Simulation summary

r2SCAN meta-GGA gives monoclinic BaAs2Sb (space group C2/m) an average distance from the Sb site to its 3 nearest neighbors of 2.682 Å.

r2SCAN meta-GGA gives Sr2PdPtSb2 (space group Pc) an average distance from the Sb site to its 3 nearest neighbors of 2.625 Å.